BLYP run on tetragonal Fe₂CoAl [P4/mmm], (110) surface, 5.8 Å thin film finished: electronic density of states near the Fermi level (within about 0.2 eV) = 1.061 states/eV per atom, electron spin polarization in an energy window around E_F = -53.60 %, highest spin moment of any atom = 2.454 Bohr magnetons
PBE+D3(BJ) run on monoclinic SnPtS₂Se₂ [P2/m], two-dimensional crystal, 2-layer finished: ionization energy = 5.61 eV